First-principles data

SrPdTe (space group #187) | DFT (PBEsol) | density of states within about 0.4 eV of the Fermi level 0.177 states/eV per atom
ZrNi₃Ge₂ (space group #194), point defect Ti_Zr, 1/6 substitution | DFT (r2SCAN) | density of states within about 0.4 eV of the Fermi level 0.622 states/eV per atom
HfCo3Al2 (space group P-3m1), Ga substituting for Co (next to 4 Al and 4 Hf), 1 in 18 | DFT (PBEsol) | density of states within about 0.4 eV of the Fermi level 0.553 states/eV per atom | spin polarisation near the Fermi level 11.26 % | net spin moment of the cell 5.471 μB | largest spin moment on one atom 0.634 μB
TaCuGa₂ (space group #123), point defect Hf_Ta, 1/8 substitution | DFT (r2SCAN) | density of states within about 0.4 eV of the Fermi level 0.213 states/eV per atom
titanium trialuminide (TiAl₃) (space group #166) | TM | density of states within about 0.4 eV of the Fermi level 0.541 states/eV per atom
Be₁₇Ta₂ (space group #166) | WC | density of states within about 0.4 eV of the Fermi level 0.174 states/eV per atom
BaVO₂H (space group #123), point defect v_Ba×, supercell of 30 atoms | DFT (r2SCAN) | density of states within about 0.4 eV of the Fermi level 0.308 states/eV per atom | spin polarisation near the Fermi level 99.88 % | net spin moment of the cell 10 μB | largest spin moment on one atom 1.425 μB
Pd₆In₂SnSb (space group #25) | OFR2 | density of states within about 0.4 eV of the Fermi level 0.466 states/eV per atom